When SiCl3* dissociation to SiCl2* + Cl* at the (110) surface of molybdenum is calculated with RPBE//rev-vdW-DF2 (remark: not checked against measurements), the reaction energy (each species adsorbed separately) is -0.64 eV.
We ran rev-vdW-DF2 on the reaction [CoCl2]2(g) → 2 CoCl2(s) (remark: this method missed its lab check, putting depositions too far uphill) and found that its electronic reaction energy is -2.24 eV, its reaction free energy with each gas at 1 bar (200 °C) is -1.00 eV, its reaction free energy with each gas at 1 bar (300 °C) is -0.76 eV and its reaction free energy with each gas at 1 bar (400 °C) is -0.52 eV.
We ran HSE06-D3(BJ) on r2SCAN+rVV10 geometries on one H2O molecule on free-standing pristine monolayer InSe (at its physisorption site) and found that its computed gap between the filled and empty levels at Γ (in a periodic sheet of 64 atoms) is 2.50 eV.
We ran B2GP-PLYP-D3(BJ)//ωB97X-D3(BJ) on the gas-phase dissociative ionization e⁻ + TiH(NHMe)3 → TiH(NHMe)2⁺ + NHMe + 2 e⁻ (remark: not checked against measurements) and found that its thermochemical threshold energy at 0 K is 10.13 eV.
When a Zn atom (bonded to 4 O; 3.83 Å from the defect) at an O vacancy holding one H (charge -1; as H on metal; the missing O was bonded to 2 In and 2 Zn; nearest metals Zn at 1.6 Å, In at 1.9 Å, Zn at 2.3 Å, In at 2.8 Å and Zn at 3.5 Å) in In-Ga-Zn oxide (amorphous, 1:1:2 metal atomic ratio) is calculated with LAK on r2SCAN geometries (remark: such values missed their lab check; a learned potential made the glass; metals trap two of the electrons, and in HSE06 such forms are almost never as stable as charge +1), the quadrupole coupling C_Q of ⁶⁷Zn is -13.2 MHz.
We ran HSE on interstitial oxygen in amorphous indium gallium zinc oxide (In:Ga:Zn = 5:1:3) (settles as a peroxide anion when the defect charge is 0, O coordination 1.87 Å (Ga) and 2.20 Å (In), partner O coordination 1.98 and 2.07 Å (both Zn)) (remark: a learned potential made the glass; not checked against measurements, and a related check on crystals missed; a single hole may be bound too weakly; one site in one model) and found that its effective correlation energy U is -0.56 eV.
When the gas-phase dissociation Si(OMe)(OEt)⁻ → Si(OMe)⁻ + OEt is calculated with ωB97M-V//ωB97X-D3(BJ) (remark: not checked against measurements; a structure keeps a stray imaginary mode; more diffuse functions might bind the anion more; the ion is at best metastable), the dissociation energy at 0 K is 4.10 eV.
When the gas-phase reaction [Zn(nPr)2]2 → 2 Zn(nPr)2 is calculated with ωB97M(2)//PBE0-D3(BJ) (remark: not checked against measurements; the dimer is a loose pair), the dissociation enthalpy at 298 K is 27.2 kJ/mol.
When V_O near the interface of HfO2/SiO2 on Si0.75Ge0.25(001) pseudomorphically strained to Si (2.2 Å into the amorphous SiO2 from interface 1, the upper (001) face of Si0.75Ge0.25 against SiO2, at a site bonded to 2 Si) is calculated with HSE (remark: one site in one model), the net spin moment (charge state +1) is 1 μB, the shortest distance across the vacancy, Si-Si (charge state +1) is 2.93 Å and the largest Hirshfeld spin of one atom, on Si (charge state +1) is 0.61 μB.
We ran harmonic transition-state theory on r2SCAN+rVV10//rev-vdW-DF2 on the reaction Mo(C6H6)* → Mo* + C6H6* on Mo/N-terminated β-Mo2N(001) (remark: the same calculation in rev-vdW-DF2 missed its lab check on barriers; DFT didn't follow the whole path) and found that its log10 of the forward rate constant in s⁻¹ (200 °C) is 5.3, its log10 of the forward rate constant in s⁻¹ (300 °C) is 6.4, its log10 of the forward rate constant in s⁻¹ (400 °C) is 7.2 and its log10 of the backward rate constant in s⁻¹ (300 °C, per site at unit coverages) is 5.6.
We ran ωB97M-V//r2SCAN+rVV10 on the reaction Al* + F* + HBr(g) → AlBr* + HF(g) at a top Al atom (originally bonded to 4 F and 2 O) on non-crystalline AlOF (surface: rebuilt, cell area: 1.39 nm²) (remark: not checked against measurements; one site of one small amorphous model) and found that its reaction energy of the ligand's uptake is 0.16 eV.
We ran optB86b-vdW on multilayer MoSe2 (N = 4, layer sequence AbA CaC AcA CaC) (stacking listed bottom to top, anions in uppercase) (remark: not checked against measurements) and found that its spacing between the facing atomic planes of layers 1 and 2 (from the bottom) is 3.167 Å, its spacing between the facing atomic planes of layers 2 and 3 (from the bottom) is 3.175 Å and its spacing between the facing atomic planes of layers 3 and 4 (from the bottom) is 3.173 Å.
We ran RPBE-D3//r2SCAN+rVV10 on GaMe3 adsorbed on fluorinated anatase TiO2(101), with 5.2 terminal F and 5.2 bridging F per nm² (molecularly adsorbed at 0.86 per nm²) (remark: not checked against measurements; the gap nearly closes, so it's sensitive to the cell and method) and found that its adsorption energy (negative if bound) is -0.44 eV.
When wurtzite ZnO alloyed with Cd at 4.17% of the cation sites (zero stress, one Zn46Cd2O48 special quasirandom structure (SQS), single-domain) is calculated with r2SCAN+rVV10 (remark: not checked against measurements), the elastic constant C11 is 206 GPa, the elastic constant C12 is 132 GPa, the elastic constant C13 is 118 GPa, the elastic constant C33 is 216 GPa and the elastic constant C44 is 35 GPa.
We ran HSE06-D3//r2SCAN+rVV10 on trisilylamine adsorbed on amorphous InGaZnO4 with 6.9 OH per nm² (molecularly adsorbed at 0.86 per nm²) (remark: not checked against measurements; one small patch, and a learned potential made the glass; the surface is metastable, as it has a lower form; at best metastable, as a reacted form is lower in r2SCAN+rVV10) and found that its adsorption energy (negative if bound) is -1.03 eV.
When 3L-WS2 in the AbA-BcB-AbA configuration (stacking listed bottom to top, anions in uppercase) is calculated with rev-vdW-DF2 (remark: not checked against measurements), the computed band gap is 1.22 eV.